DFT results

Calculations on the (100) face of Ti3Nb2MoB4 (space group Amm2, orthorhombic) (slab: large) with RPBE yield a RPBE Ead(OH) of -2.155 eV.
Calculations on ZrCu4Ag (space group F-43m) with RPBE (remark: −1.53 eV on another face) yield a RPBE Ead(OH) of -0.91 eV.